Computed values

When O transfer from adsorbed CH$_2$C(O)CHC(CH$_2$)O to the Ni/Si-terminated NiSi(010) surface (unit cell with b < a < c) to give CH$_2$CCHC(CH$_2$)O* and O* is calculated with optB88-vdW//rev-vdW-DF2 (remark: not checked against measurements), the surface reaction energy ΔE, each adsorbate in its own cell is -0.75 eV. When the reaction CH2CH* → C2H2* + H* on Co/Si-terminated CoSi(100) is calculated with harmonic transition-state theory on optB88-vdW//rev-vdW-DF2 (remark: the same calculation in rev-vdW-DF2 missed its lab check on barriers), the log10(k$_f$/s⁻¹) at 200 °C is -2.4, the log10(k$_f$/s⁻¹) at 300 °C is 0.3, the log10(k$_f$/s⁻¹) at 400 °C is 2.2 and the log10 k$_b$ (s⁻¹ per site, unit coverages) at 300 °C is 7.2. We ran HSE06 on the C interstitial in wurtzite AlN (P6$_3$mc) (charge +1, spin 1/2, about Cs symmetry, nucleus: N with 1 C at 1.24 Å and 2 Al at 1.91 Å, with the most spin) and found that its l = 1 component of the spin population in the atom's PAW sphere is 0.308 electrons. We ran HSE06 ΔSCF on r2SCAN geometries on an O atom (of a hydroxyl; neighbours Ga at 2.08 Å (which has 5 O), In at 2.23 Å (6 O), In at 2.33 Å (5 O); H at 0.973 Å; 0.97 Å from the defect) at interstitial H (charge +1; as a hydroxyl; nearest metals Ga at 2.5 Å, In at 2.7 Å, Ga at 2.8 Å, Zn at 2.8 Å and In at 2.9 Å) in amorphous In-Ga-Zn oxide (In:Ga:Zn = 2:2:1) (remark: a learned potential made the glass; without the cell's charged background, about 0.2 eV higher per unit of positive charge) and found that its E$_B$(O 1s) − ⟨E$_B$(O 1s, defect-free film)⟩ is 1.59 eV. When gaseous ZnMeBr is calculated with PBE0-D3(BJ), the r(Zn-C) between the central atom and the ligand is 1.914 Å, the r(Zn-Br) between the central atom and the ligand is 2.225 Å, the IAO atomic charge at the Zn center is 1.20 e and the Bader partial charge on the Zn centre is 0.87 e. We ran RPBE on Ti-vacancy-assisted migration of Ti-site W in hexagonal close-packed Ti (path: the lowest for long-range travel within one plane) (remark: a rival form or path lies close; the same calculation in PBEsol missed its lab check) and found that its lowest principal value of the migration dipole tensor, P$_{saddle}$ − ⟨P$_{ground}$⟩ with the ground state averaged over its orientations (positive when it dilates the lattice) is -4.7 eV, its second-largest eigenvalue of the migration dipole tensor P$_{sad}$ − ⟨P$_{gs}$⟩, ground state averaged over its orientations, positive sign for dilation is -3.5 eV and its max. principal value of the migration dipole tensor, transition state minus orientational average of the ground state (> 0 for expansion) is 5.0 eV. When an N dangling bond (backed by three Ga) near the interface of Si3N4 on the polar faces of GaN (0.8 Å into the GaN from interface 2, the N face, (000-1), of GaN against Si3N4, total charge 0, reaction: N• + H2 → N-H + H) is calculated with r2SCAN (remark: one path at one site in one model; the released atom ends up bonded, not free; not checked against measurements), the transition-state energy relative to the isolated neutral dangling bond and gas-phase H$_2$ is 0.57 eV and the reaction energy from isolated reactants to isolated products is -0.16 eV. When one triplet O2 molecule in a-SiCN:H with 21 at.% H (modeled as Si$_{46}$N$_{32}$C$_{26}$H$_{28}$) is calculated with rev-vdW-DF2 on r2SCAN+rVV10 geometries (remark: not checked against measurements; the glass is a bond-switching model; the search can miss sites where the gas takes an electron or reacts; for the intact gas, which may also react with the glass; may be too low, as a cell with no path isn't counted; in some cells another electronic state may be lower), the median permeation barrier over 3 cells (highest point on the lowest-barrier path through the glass, relative to the free gas) is 1.16 eV and the median percolation barrier for diffusion through 3 glass cells, each measured from its deepest site is 1.47 eV. We ran r2SCAN on an N vacancy near the interface of Si3N4 on the polar faces of Al0.25Ga0.75N (2.3 Å into the amorphous Si3N4 from interface 2, the N face, (000-1), of Al0.25Ga0.75N against Si3N4, at a site bonded to 3 Si) (remark: one site in one model; shallow levels aren't counted; includes a wider rearrangement of the stack; the defect moves or rebonds away from this site) and found that its stable charge state at the VBM of Al$_{0.25}$Ga$_{0.75}$N is 3 e and its most stable defect charge when the Fermi energy is at the bottom of the Al$_{0.25}$Ga$_{0.75}$N conduction band is -1 e. We ran rev-vdW-DF2 with HSE06 band edges on the N interstitial in polar orthorhombic ZrO$_2$ (chemical potentials referenced to the elemental phases) (remark: a lower state may be missing; not checked against measurements) and found that its defect formation energy with E$_F$ halfway between the VBM and CBM is 4.05 eV and its q minimizing the formation energy E$_f$(q) at E$_F$ = E$_g$/2 above the VBM is -1 e. When an ordered monolayer of the thiol C10H5F17S (R-SH → RS* + H*, R = 1H,1H,2H,2H-perfluorodecyl, H* on a surface anion) on bare (111)-oriented Cu$_2$O surface (molecular coverage 3.23 nm⁻², 1 per periodic cell) is calculated with rev-vdW-DF2 (remark: this kind of calculation missed its lab check; such changes were mostly too negative; a non-stoichiometric surface may be more stable; includes a rearrangement of the surface), the work function change upon coating (vacuum level shift, no band bending) is -0.55 eV. We ran ωB97M-V//ωB97X-D3(BJ) on gaseous CF3CHCCF3 (remark: not checked against measurements) and found that its adiabatic electron affinity (AEA) is 2.85 eV.